First-principles data

Calculations on Cs3TiOF5 (I4mm) with r2SCAN yield an electron density of states mass of 9.9 m_e, an effective density of conduction states at 300 K of 7.8e+20 per cm³, a distance to the next conduction band of 0.66 eV, a hole mass of 3.8 m_e, a hole density of states mass of 17 m_e and an effective density of valence states at 300 K of 1.7e+21 per cm³.